First-principles data

Compound & Space group & Method & Workfunction [eV] \\
\hline
orthorhombic Ta$_{8}$MoGa$_{2}$Sn (010) & Cccm & DFT (r2SCAN) & 4.49 \\
rhombohedral Pd$_{3}$In$_{2}$S$_{2}$ (0001) & R$\bar{3}$m & DFT (r2SCAN) & 4.80 \\